| crystal | space group | case | method | remark | result |
|---|---|---|---|---|---|
| α-Al2O3 | R-3c | vacancy of Al, net spin 2 μB at charge -1 and 1 μB at charge -2, in a metastable form at charge -1 | HSE06 | the carrier changes its orbital on the way; from an extrapolated curve; such barriers missed their lab check, and real ones can be far lower | classical activation energy for hole capture at charge -2, from the CC diagram 0.05 eV |
| reduced-density amorphous InGaZnO<sub>4</sub> (ρ = 5.53 g cm⁻³) | - | In atom (neighbours O at 2.11, 2.12, 2.13 and 2.26 Å; nearest metal In at 3.05 Å; 2.15 Å from the defect) with the most spin in its sphere at an O vacancy (charge +1; the missing O was bonded to 2 In and 1 Ga; nearest metals In at 1.9 Å, In at 2.2 Å, Ga at 2.9 Å, Ga at 3.2 Å and Zn at 3.2 Å) | LAK on r2SCAN geometries | a learned potential made the glass; this form is never the stable one in HSE06 | s-orbital spin population in the atom's PAW sphere 0.087 electrons; p component of the local spin magnetization in the PAW sphere 0.067 electrons; l = 2 spin population in the atom's PAW augmentation sphere 0.007 electrons |
| the gas-phase dissociative ionization e⁻ + imidazole → C3H3N2 (SMILES C1=CN=C[N]1) + H⁺ + 2 e⁻ | - | - | r2SCAN-D4//ωB97X-D3(BJ) | - | 0 K thermochemical limit for the reaction 17.57 eV |
| addition channel of the gas-phase WOF<sub>4</sub> + BH<sub>3</sub> reaction leading to WH(BH<sub>2</sub>O)F<sub>4</sub> | - | - | PBE0-D3(BJ)//ωB97X-D3(BJ) | not checked against measurements | enthalpy of reaction at 298 K -27.2 kJ/mol |
| amorphous HfO2 with 6.7 OH per nm² | - | reaction O-H* + HfCp2Cl2 → O-Hf(C5H5)2Cl* + HCl (HfCp2Cl2 = dichlorobis(cyclopentadienyl)hafnium) at a full inhibitor layer of (dimethylamino)trimethylsilane (bound by SiMe3(NMe2) + H* → SiC3H9* + C2H7N; 2.5 per nm²), 1.19 nm² cell | rev-vdW-DF2//r2SCAN+rVV10 | not checked against measurements; one patch of a glass that a learned potential made | saddle-point energy relative to the isolated reactants 1.29 eV; energy barrier with respect to the adsorbed state 1.96 eV; increase in TS energy caused by the inhibitor, relative to the uninhibited surface, each at its best site 1.64 eV; overall reaction energy, separated reactants to separated products 1.81 eV |
| 4-layer stack of BN in Ab Bc Ca Ab stacking | - | atomic planes listed from the bottom, A/B/C for anions and a/b/c for cations | r2SCAN+rVV10 | - | interlayer gap d between layers 1 and 2 from the bottom, measured between facing atomic planes 3.278 Å; interlayer gap d between layers 2 and 3 from the bottom, measured between facing atomic planes 3.267 Å; interlayer gap d between layers 3 and 4 from the bottom, measured between facing atomic planes 3.278 Å |
| β-Si3N4(0001) with 6.0 OH and 6.0 NH per nm² | - | reaction O-H* + HfCl4 → O-HfCl3* + HCl (first ligand exchange), 1.50 nm² cell | transition-state theory on rev-vdW-DF2//r2SCAN+rVV10 | r2SCAN+rVV10 missed its lab check on barriers; a lower path may exist; the products lie above the transition state | decadic logarithm of the rate per available site in 1/s, from the gas phase over the barrier, at 1 Torr and 100 °C -4.6; decadic logarithm of the rate per available site in 1/s, from the gas phase over the barrier, at 1 Torr and 200 °C -3.7; decadic logarithm of the rate per available site in 1/s, from the gas phase over the barrier, at 1 Torr and 300 °C -3.0; decadic logarithm of the rate per available site in 1/s, from the gas phase over the barrier, at 1 Torr and 400 °C -2.5; log10 of the rate coefficient in s⁻¹ for crossing the barrier out of the adsorbed state at 100 °C -2.8; log10 of the rate coefficient in s⁻¹ for crossing the barrier out of the adsorbed state at 200 °C 0.4 |
| 3C-SiC (F-43m) at a substitutional Ga doping level of 7.6×10²⁰/cm³ (1.56% of Si sites) | - | periodic dopants in the neutral charge state, lattice vectors of the r2SCAN-relaxed undoped host, spin-orbit effects omitted | r²SCAN | not checked against measurements | Fermi level penetration into the valence band (rigid bands of the pure host, same hole density) 0.096 eV; DOS(E<sub>F</sub>) of the pristine host under equivalent rigid-band hole doping 1.1e+22 per eV per cm³ |
| oxygen vacancy (V_O) close to the interface between amorphous HfO<sub>2</sub> and amorphous InGaZn<sub>4</sub>O<sub>7</sub> | - | within non-crystalline HfO<sub>2</sub>, 5.4 Å from interface no. 1 | TASK | one site in one model; one charge is only metastable; the defect moves or rebonds away from this site; a lower structure may be missing; the same calculation in HSE06 missed its lab check | +2/+1 trap level above the valence band edge of amorphous InGaZn<sub>4</sub>O<sub>7</sub> 5.01 eV; +2/0 trap level above the valence band edge of amorphous InGaZn<sub>4</sub>O<sub>7</sub> 4.02 eV |
| O_i in a supercell of m-HfO<sub>2</sub>(010) between TiN(001) electrode slabs with an added 7.5 O per nm² | - | 9.4×10¹³ defects/cm² in the electrode's outermost atomic layer at interface 1 | HSE06 | one site in one model; the defect moves or rebonds away from this site | Bader charge on O -1.32 e |
| aqueous conversion of [Zn(C2H6O7P2)(H2O)4] (octahedral, singlet, ligand bound by 2 phosphoryl O, protonated at alcohol O and phosphoryl O ×2) to [Zn(C2H6O7P2)(H2O)4] (trigonal bipyramidal, singlet, ligand bound by 1 phosphoryl O, protonated at alcohol O and phosphoryl O ×2) | - | ligand, in any protonation state: 1-hydroxyethane-1,1-diphosphonate | ωB97M-V/SMD//B3LYP-D4 with no outer waters | not checked against measurements | standard Gibbs free energy change at 25 °C 9.3 kJ/mol |
| dried a-SiO<sub>2</sub> substrate with strained Si exposed at the surface and free OH at 1.4 groups/nm² | - | reaction O-H* + Hf(NMe2)4 → O-Hf(NMe2)3* + HNMe2 (Hf(NMe2)4 = tetrakis(dimethylamido)hafnium) at a full inhibitor layer of butanethiol (bound by BuSH → C4H9S* + H*; 0.7 per nm²), 1.45 nm² supercell, gas pressure 10 Pa | transition-state theory on r2SCAN+rVV10 | not checked against measurements; from a constrained structure, not a true saddle; one patch of a glass that a learned potential made; the slab has a lower form; with estimated vibrations | lg(r<sub>net</sub> / s⁻¹) per site, competing pathways excluded, T = 150 °C -0.1; lg(r<sub>net</sub> / s⁻¹) per site, competing pathways excluded, T = 250 °C 1.3; lg(r<sub>net</sub> / s⁻¹) per site, competing pathways excluded, T = 350 °C 0.0 |
| the gas-phase dissociation In(NMe2)3 → In(NMe2)2 + NMe2 | - | - | r2SCAN-D4//ωB97X-D3(BJ) | not checked against measurements | BDE at 0 K 1.89 eV |
| CaHfO<sub>3</sub> with the perovskite structure | - | (001) thin film at a biaxial misfit strain of 0%, Pnma symmetry | r2SCAN+rVV10 | not checked against measurements; functionals give different space groups | mean Ca–X distance (X = bonded atom) 2.443 Å; smallest nearest-neighbor distance around Ca 2.317 Å; effective number of nearest neighbors around Ca 6.4; maximum Ca displacement from the ideal position 0.30 Å; mean Hf–X distance (X = bonded atom) 2.079 Å; smallest nearest-neighbor distance around Hf 2.075 Å |
| Zr(NO<sub>3</sub>)<sub>4</sub> in the solid state | - | hypothetical molecular crystal isostructural with its titanium counterpart, space group P21/c, 4 formula units per primitive cell | rev-vdW-DF2 | this method missed its lab check on differences between like compounds; probably too high, as the crystal has no thermal expansion or disorder | Δ<sub>sub</sub>S at 298 K and 1 bar 213 J/(mol K) |
| bixbyite indium oxide | - | substitutional iron impurity at the indium site, S6-symmetric In site, charge +2, 3 unpaired electrons, no free-carrier scattering, 1e20 defects/cm³ | HSE06 (partly with r2SCAN force constants) + T-matrix and Boltzmann transport | the same calculation in r2SCAN missed its lab check on dopants that give free carriers; the defect's scattering is probably a little low; leaves out scattering by the defect's spin or reorientation; the change in the bonds probably reaches beyond the atoms calculated | phonon thermal conductivity k<sub>ph</sub> at 300 K for a Casimir length of 20 nm 3.44 W/(m K); phonon thermal conductivity k<sub>ph</sub> at 300 K for a Casimir length of 100 nm 5.57 W/(m K); phonon thermal conductivity k<sub>ph</sub> at 300 K for a Casimir length of 1000 nm 9.21 W/(m K) |
| Os (osmium) | P6<sub>3</sub>/mmc | carbon interstitial at the I<sub>2</sub> intrinsic stacking fault on the (0001) plane | PBEsol on r2SCAN geometries | not checked against measurements | segregation energy at the lowest-energy site in the fault (negative = bound) -1.922 eV |
| amorphous InGaZnO_x (In/Ga/Zn molar ratio 1/3/2) | - | O atom (bonded to 2 Ga and 1 Zn; 3.60 Å from the defect) at an O vacancy (charge +2; the missing O was bonded to 2 In and 1 Zn; nearest metals In at 2.2 Å, In at 2.5 Å, Zn at 2.7 Å, Ga at 3.4 Å and Ga at 3.5 Å) | LAK on r2SCAN geometries | such values missed their lab check; a learned potential made the glass; includes a lasting rearrangement of the glass | NQCC C_Q for ¹⁷O 5.52 MHz |
| H atom loss from gaseous SiH(SiH<sub>3</sub>)<sub>2</sub> to form Si(SiH<sub>3</sub>)<sub>2</sub> | - | - | B2GP-PLYP-D3(BJ)//ωB97X-D3(BJ) | not checked against measurements | BDE at 0 K 3.08 eV |
| C2 adsorbed on Si-terminated IrSi(011) (axes b < a < c) | - | - | RPBE//rev-vdW-DF2 | the same calculation in rev-vdW-DF2 missed its lab check | E<sub>f</sub> (vs. CH<sub>4</sub>(g), H<sub>2</sub>(g)) 4.87 eV |
| HCl adsorbed on C54-TiSi<sub>2</sub>(111) with Si termination | - | - | optB88-vdW//rev-vdW-DF2 | the same calculation in rev-vdW-DF2 missed its lab check on binding energies | ΔG<sub>ads</sub> (harmonic approximation, 200 °C, 10 Pa) 0.70 eV; ΔG<sub>ads</sub> (harmonic approximation, 300 °C, 10 Pa) 0.89 eV; ΔG<sub>ads</sub> (harmonic approximation, 400 °C, 10 Pa) 1.07 eV |
| Ir(111)-(2×2)-O (θ = 1/4, fcc sites) | - | surface Ir atom (bonded to 9 Ir, and to C of the adsorbate; 1.1 Å below the adsorbate-free surface's top heavy atom) beside intact adsorbed (1,3-cyclohexadiene)(methylcyclopentadienyl)iridium, surface coverage 0.98 nm⁻² | RPBE ΔSCF on r2SCAN+rVV10 geometries | its lab check passed, but had no case like this | binding energy E<sub>b</sub> of the iridium 4f7/2 level with respect to the Fermi energy after calibration to one experimental line 60.48 eV; Ir 4f7/2 chemical shift referenced to the substrate's own Ir 4f7/2 line -0.33 eV |
| free pair of neutral vanadium and rubidium atoms | - | lowest electronic state found, interaction energy divided by the bare nuclear Coulomb repulsion | scalar-relativistic r2SCAN | not checked against measurements; r2SCAN's free V atom has a configuration that isn't the lowest in CCSD(T) | φ(r = 1.5 Å) 0.00203; φ(r = 1.6 Å) 0.00145; φ(r = 1.8 Å) 0.000731; φ(r = 2 Å) 0.000371; φ(r = 2.2 Å) 0.000170; φ(r = 2.4 Å) 6.89e-05 |
| HfSiO4 | I41/amd | P on Si's site, charge -2, spin 1/2, about C1 symmetry, nucleus: O with 1 P at 1.80 Å and 2 Hf at 2.03 to 2.08 Å, 1.8 Å from the atom with the most spin | PBEsol on HSE06 geometries | this charge is never the stable one; the sign means little, as η is near 1 | ¹⁷O quadrupole coupling constant -2.78 MHz |
| splitting of adsorbed SiIN(C(CH<sub>3</sub>)(NCH<sub>3</sub>))(CH<sub>3</sub>) into surface-bound SiI and N,N'-dimethylacetamidinate fragments on the NiSi(111) face terminated by both nickel and silicon | - | Me-amd: N,N'-dimethylacetamidinate | r2SCAN+rVV10//rev-vdW-DF2 | not checked against measurements | ΔE<sub>rxn</sub> (species adsorbed separately) -1.02 eV |
| AlN(0001) fully covered by NH<sub>2</sub> and NH<sub>3</sub> in a 3:1 ratio, one per top Al site | - | reaction N-H* + hexyne → N-(hexyne·H)* (hexyne = 3-hexyne), cell footprint 1.00 nm² | r2SCAN+rVV10 | this method missed its lab check on barriers; a higher saddle may lie on the way; a lower path may exist; the polar slab has an unscreened field | energy barrier with respect to the adsorbed state 1.91 eV; saddle-point energy relative to the isolated reactants 1.37 eV |
| the Σ53 (950)[001] symmetric tilt grain boundary in fcc Cu | - | - | r²SCAN | not checked against measurements | interfacial work of separation 2.86 J m-2 |
| elementary step H<sub>2</sub>O* + I* → HI* + OH* on Rh(111) | - | - | harmonic transition-state theory on optB88-vdW//rev-vdW-DF2 | the same calculation in rev-vdW-DF2 missed its lab check on barriers | base-10 logarithm of the per-site forward rate constant in s⁻¹ at 200 °C and unit coverages -7.7; base-10 logarithm of the per-site forward rate constant in s⁻¹ at 300 °C and unit coverages -4.3; base-10 logarithm of the per-site forward rate constant in s⁻¹ at 400 °C and unit coverages -2.0; log10 of the backward rate constant in site⁻¹ s⁻¹ at 300 °C and unit coverages 11.6 |
| reaction Ru(PhEt)(chd)* + O* → Ru(cyclo[C(CHCH3)CHCHCHCHCH])(chd)* + OH* on Ru(0001) precovered with 5.0 O per nm² | - | 1.59 nm² cell, PhEt: ethylbenzene, chd: 1,3-cyclohexadiene | rev-vdW-DF2 | - | C–H distance in the transition state, breaking bond 1.70 Å; H···O distance in the TS geometry (bond making) 1.03 Å; rigid-slab imaginary frequency at the first-order saddle point, given as a positive number 111 cm⁻¹; net Bader charge of the adsorbate at the transition state -0.56 e; ZPVE correction to the forward barrier height -0.14 eV |
| rhombohedral germanium telluride | - | substitutional nickel impurity at the germanium site, chemical potentials referenced to the elemental phases | HSE06 | a hybrid suits this metal reservoir poorly; not checked against measurements | defect formation energy with E<sub>F</sub> halfway between the VBM and CBM -0.17 eV; ground-state defect charge for E<sub>F</sub> − E<sub>V</sub> = E<sub>g</sub>/2 0.00 e; ΔE<sub>f</sub>(q = 0) with the Fermi energy at the VBM -0.17 eV; ΔE<sub>f</sub>(q = -2) with the Fermi energy at the VBM 0.72 eV |
| first intermediate in the aqueous cleavage of the Sn-O bond of Sn(OH)3-OZn(OH)(H2O)2 (a cluster model of an oxide of In, Ga, Zn or Sn, such as IGZO or ITO) by H3PO4 | - | 3 further explicit waters, etchant at 1 mol/L, a path on which the metal first binds the new group; at this point: with the bond whole and a new group other than water on the metal | B3LYP-D4/C-PCM | - | Sn–O(leaving group) distance 2.107 Å |
| Si-O bond breaking by H<sub>2</sub>PO<sub>4</sub>⁻(aq) in SiO<sub>2</sub> modeled as a Si(OH)<sub>3</sub>-OSiH<sub>3</sub> cluster | - | 3 additional explicit water molecules, 1 M etchant, associative mechanism | ωB97M-V/C-PCM//B3LYP-D4 | this method missed its lab check | maximum Gibbs energy rise from the reactants or any minimum to a later transition state at 25 °C 56.6 kJ/mol; log10 of the per-bond transition state theory rate in s⁻¹ at 25 °C in 1 M etchant 2.9 |